DFT results

Crystal  Symmetry  Functional  Remark  Formation energy [eV/atom]
In5As4Sb  R-3m  HSE06  doubtful: it includes the strain energy of another functional's geometry  -0.08